DFT results

Formula & Symmetry & Theory & Result \\
\hline
Zr2PdBe2 & P4/mbm & DFT-r2SCAN & unscreened Drude plasma frequency ħω_p 3.37 eV; smallest principal value of unscreened ħω_p 2.27 eV; ħω of the lowest plasmon 14.92 eV; −ε$_{1}$/ε$_{2}$ at 633 nm 0.10; α$_{s}$ (opaque sample) 42 %; T$_{vis}$ of a 10 nm film 24 % \\
Sc2MgZrN & P4/mmm & DFT-r2SCAN & unscreened Drude plasma frequency ħω_p 3.07 eV; smallest principal value of unscreened ħω_p 2.70 eV; ħω of the lowest plasmon 7.72 eV; α$_{s}$ (opaque sample) 51 %; T$_{vis}$ of a 10 nm film 28 %; hyperbolic window width 0.00 eV \\
Al$_{5}$Co$_{2}$ & #194 & DFT-r2SCAN & unscreened Drude plasma frequency ħω_p 2.26 eV; smallest principal value of unscreened ħω_p 1.78 eV; ħω of the lowest plasmon 18.55 eV; α$_{s}$ (opaque sample) 47 %; T$_{vis}$ of a 10 nm film 21 %; hyperbolic window width 0.00 eV \\
La2PdPt3Al4 & P-4m2 & DFT-r2SCAN & unscreened Drude plasma frequency ħω_p 4.18 eV; smallest principal value of unscreened ħω_p 2.55 eV; ħω of the lowest plasmon 13.88 eV; −ε$_{1}$/ε$_{2}$ at 633 nm 0.60; α$_{s}$ (opaque sample) 37 %; T$_{vis}$ of a 10 nm film 36 % \\
Sn$_{4}$Mg$_{7}$Ca$_{3}$ & #12 & DFT-r2SCAN & unscreened Drude plasma frequency ħω_p 2.23 eV; smallest principal value of unscreened ħω_p 1.93 eV; ħω of the lowest plasmon 12.06 eV; α$_{s}$ (opaque sample) 45 %; T$_{vis}$ of a 10 nm film 18 %; hyperbolic window width 0.00 eV \\
GaPd$_{2}$Mg$_{3}$Y$_{3}$ & #189 & DFT-r2SCAN & unscreened Drude plasma frequency ħω_p 3.79 eV; smallest principal value of unscreened ħω_p 2.69 eV; ħω of the lowest plasmon 12.02 eV; −ε$_{1}$/ε$_{2}$ at 633 nm 0.28; α$_{s}$ (opaque sample) 37 %; T$_{vis}$ of a 10 nm film 26 % \\
Ta$_{3}$SiN$_{4}$ & #221 & DFT-r2SCAN & unscreened Drude plasma frequency ħω_p 8.97 eV; ħω of the lowest plasmon 21.76 eV; −ε$_{1}$/ε$_{2}$ at 633 nm 0.93; α$_{s}$ (opaque sample) 22 %; T$_{vis}$ of a 10 nm film 24 %; mean imaginary dielectric constant ε₂ due to interband transitions at wavelengths of 800 to 2500 nm 25 \\
Au$_{2}$Ag$_{4}$Pd & #65 & DFT-r2SCAN & unscreened Drude plasma frequency ħω_p 6.72 eV; smallest principal value of unscreened ħω_p 4.93 eV; −ε$_{1}$/ε$_{2}$ at 633 nm 1.0; α$_{s}$ (opaque sample) 29 %; T$_{vis}$ of a 10 nm film 41 %; hyperbolic window width 0.00 eV \\
Al$_{7}$Pt$_{4}$Mg$_{3}$ & #12 & DFT-r2SCAN & unscreened Drude plasma frequency ħω_p 4.79 eV; smallest principal value of unscreened ħω_p 3.78 eV; ħω of the lowest plasmon 17.12 eV; −ε$_{1}$/ε$_{2}$ at 633 nm 0.70; α$_{s}$ (opaque sample) 28 %; T$_{vis}$ of a 10 nm film 22 % \\
KPt4B4 & I4/m & DFT-r2SCAN & unscreened Drude plasma frequency ħω_p 3.89 eV; smallest principal value of unscreened ħω_p 3.55 eV; ħω of the lowest plasmon 16.36 eV; α$_{s}$ (opaque sample) 46 %; T$_{vis}$ of a 10 nm film 26 %; hyperbolic window width 0.00 eV \\
Sn$_{2}$Ga$_{2}$Ag$_{5}$ & #2 & DFT-r2SCAN & unscreened Drude plasma frequency ħω_p 5.68 eV; smallest principal value of unscreened ħω_p 4.46 eV; ħω of the lowest plasmon 10.61 eV; −ε$_{1}$/ε$_{2}$ at 633 nm 0.62; α$_{s}$ (opaque sample) 26 %; T$_{vis}$ of a 10 nm film 17 % \\
Ti2Pd2Zn & P4/mbm & DFT-r2SCAN & unscreened Drude plasma frequency ħω_p 3.42 eV; smallest principal value of unscreened ħω_p 2.62 eV; ħω of the lowest plasmon 11.74 eV; −ε$_{1}$/ε$_{2}$ at 633 nm 0.14; α$_{s}$ (opaque sample) 39 %; T$_{vis}$ of a 10 nm film 19 % \\
BiPd$_{3}$Se & #74 & DFT-r2SCAN & unscreened Drude plasma frequency ħω_p 4.19 eV; smallest principal value of unscreened ħω_p 3.60 eV; ħω of the lowest plasmon 14.10 eV; −ε$_{1}$/ε$_{2}$ at 633 nm 0.39; α$_{s}$ (opaque sample) 38 %; T$_{vis}$ of a 10 nm film 30 % \\
BiPdMg$_{4}$ & #15 & DFT-r2SCAN & unscreened Drude plasma frequency ħω_p 3.54 eV; smallest principal value of unscreened ħω_p 2.88 eV; ħω of the lowest plasmon 11.30 eV; −ε$_{1}$/ε$_{2}$ at 633 nm 0.31; α$_{s}$ (opaque sample) 36 %; T$_{vis}$ of a 10 nm film 20 % \\
Ta4GaAlB2 & P-6m2 & DFT-r2SCAN & unscreened Drude plasma frequency ħω_p 3.81 eV; smallest principal value of unscreened ħω_p 3.36 eV; ħω of the lowest plasmon 20.64 eV; α$_{s}$ (opaque sample) 49 %; T$_{vis}$ of a 10 nm film 28 %; hyperbolic window width 0.00 eV \\
Zn$_{5}$MgY$_{6}$ & #71 & DFT-r2SCAN & unscreened Drude plasma frequency ħω_p 3.16 eV; smallest principal value of unscreened ħω_p 3.02 eV; ħω of the lowest plasmon 12.51 eV; α$_{s}$ (opaque sample) 48 %; T$_{vis}$ of a 10 nm film 27 %; hyperbolic window width 0.00 eV \\
Au$_{2}$Ru$_{3}$Y$_{8}$ & #65 & DFT-r2SCAN & unscreened Drude plasma frequency ħω_p 2.93 eV; smallest principal value of unscreened ħω_p 2.74 eV; ħω of the lowest plasmon 11.74 eV; α$_{s}$ (opaque sample) 46 %; T$_{vis}$ of a 10 nm film 29 %; hyperbolic window width 0.00 eV \\
La4ScMg & P4/mmm & DFT-r2SCAN & unscreened Drude plasma frequency ħω_p 3.30 eV; smallest principal value of unscreened ħω_p 2.51 eV; ħω of the lowest plasmon 10.43 eV; −ε$_{1}$/ε$_{2}$ at 633 nm 0.48; α$_{s}$ (opaque sample) 33 %; T$_{vis}$ of a 10 nm film 22 % \\
AlMnSc$_{2}$C & #123 & DFT-r2SCAN & unscreened Drude plasma frequency ħω_p 2.95 eV; smallest principal value of unscreened ħω_p 2.40 eV; ħω of the lowest plasmon 14.50 eV; α$_{s}$ (opaque sample) 51 %; T$_{vis}$ of a 10 nm film 28 %; hyperbolic window width 0.00 eV \\
CuPt$_{4}$Ca$_{2}$P$_{3}$ & #115 & DFT-r2SCAN & unscreened Drude plasma frequency ħω_p 4.27 eV; smallest principal value of unscreened ħω_p 3.23 eV; ħω of the lowest plasmon 14.90 eV; α$_{s}$ (opaque sample) 48 %; T$_{vis}$ of a 10 nm film 33 %; hyperbolic window width 0.00 eV \\
Al$_{2}$ZnAu$_{2}$La & #164 & DFT-r2SCAN & unscreened Drude plasma frequency ħω_p 5.17 eV; smallest principal value of unscreened ħω_p 3.78 eV; ħω of the lowest plasmon 12.90 eV; −ε$_{1}$/ε$_{2}$ at 633 nm 0.23; α$_{s}$ (opaque sample) 39 %; T$_{vis}$ of a 10 nm film 25 % \\
In$_{3}$Au$_{2}$Ca$_{3}$ & #189 & DFT-r2SCAN & unscreened Drude plasma frequency ħω_p 5.13 eV; smallest principal value of unscreened ħω_p 4.93 eV; ħω of the lowest plasmon 7.16 eV; −ε$_{1}$/ε$_{2}$ at 633 nm 0.88; α$_{s}$ (opaque sample) 29 %; T$_{vis}$ of a 10 nm film 32 % \\
SnPd$_{3}$Mg$_{2}$ & #166 & DFT-r2SCAN & unscreened Drude plasma frequency ħω_p 4.19 eV; smallest principal value of unscreened ħω_p 3.08 eV; ħω of the lowest plasmon 12.44 eV; −ε$_{1}$/ε$_{2}$ at 633 nm 0.65; α$_{s}$ (opaque sample) 34 %; T$_{vis}$ of a 10 nm film 31 % \\
PdCa$_{2}$ & #189 & DFT-r2SCAN & unscreened Drude plasma frequency ħω_p 2.74 eV; ħω of the lowest plasmon 9.16 eV; −ε$_{1}$/ε$_{2}$ at 633 nm 0.74; α$_{s}$ (opaque sample) 38 %; T$_{vis}$ of a 10 nm film 45 %; hyperbolic window width 0.00 eV \\
NiV$_{6}$Sb & #200 & DFT-r2SCAN & unscreened Drude plasma frequency ħω_p 2.96 eV; ħω of the lowest plasmon 19.47 eV; −ε$_{1}$/ε$_{2}$ at 633 nm 0.43; α$_{s}$ (opaque sample) 34 %; T$_{vis}$ of a 10 nm film 16 %; mean imaginary dielectric constant ε₂ due to interband transitions at wavelengths of 800 to 2500 nm 60 \\
In$_{9}$Ag$_{2}$Sr$_{3}$ & #71 & DFT-r2SCAN & unscreened Drude plasma frequency ħω_p 3.26 eV; smallest principal value of unscreened ħω_p 2.51 eV; ħω of the lowest plasmon 10.92 eV; −ε$_{1}$/ε$_{2}$ at 633 nm 0.26; α$_{s}$ (opaque sample) 35 %; T$_{vis}$ of a 10 nm film 17 % \\
AlTaSc & #129 & DFT-r2SCAN & unscreened Drude plasma frequency ħω_p 3.57 eV; smallest principal value of unscreened ħω_p 1.62 eV; ħω of the lowest plasmon 16.28 eV; −ε$_{1}$/ε$_{2}$ at 633 nm 0.18; α$_{s}$ (opaque sample) 43 %; T$_{vis}$ of a 10 nm film 27 % \\
Ti2CuB2 & Cmmm & DFT-r2SCAN & unscreened Drude plasma frequency ħω_p 3.93 eV; smallest principal value of unscreened ħω_p 3.22 eV; ħω of the lowest plasmon 7.82 eV; α$_{s}$ (opaque sample) 48 %; T$_{vis}$ of a 10 nm film 26 %; hyperbolic window width 0.00 eV \\
Zn$_{2}$IrSr & #160 & DFT-r2SCAN & unscreened Drude plasma frequency ħω_p 4.15 eV; smallest principal value of unscreened ħω_p 2.62 eV; ħω of the lowest plasmon 11.46 eV; −ε$_{1}$/ε$_{2}$ at 633 nm 0.53; α$_{s}$ (opaque sample) 42 %; T$_{vis}$ of a 10 nm film 30 % \\
In$_{2}$IrNiMg$_{4}$ & #187 & DFT-r2SCAN & unscreened Drude plasma frequency ħω_p 5.27 eV; smallest principal value of unscreened ħω_p 4.07 eV; ħω of the lowest plasmon 12.88 eV; −ε$_{1}$/ε$_{2}$ at 633 nm 0.39; α$_{s}$ (opaque sample) 38 %; T$_{vis}$ of a 10 nm film 29 % \\
Zr2Cu5Al & Pbam & DFT-r2SCAN & unscreened Drude plasma frequency ħω_p 3.53 eV; smallest principal value of unscreened ħω_p 2.76 eV; ħω of the lowest plasmon 14.53 eV; −ε$_{1}$/ε$_{2}$ at 633 nm 0.20; α$_{s}$ (opaque sample) 42 %; T$_{vis}$ of a 10 nm film 25 % \\
RuCaSi$_{3}$ & #107 & DFT-r2SCAN & unscreened Drude plasma frequency ħω_p 4.56 eV; smallest principal value of unscreened ħω_p 4.00 eV; ħω of the lowest plasmon 17.25 eV; −ε$_{1}$/ε$_{2}$ at 633 nm 0.52; α$_{s}$ (opaque sample) 37 %; T$_{vis}$ of a 10 nm film 28 % \\